{"compound": "Ir3In7", "space_group": "Im-3m", "system": "neutral antisite iridium on the indium sublattice (7-fold site), supercell size: 40 atoms, chemical potential limit: Ir-rich", "method": "r2SCAN+rVV10", "remark": "doubtful", "formation energy [eV]": 0.88}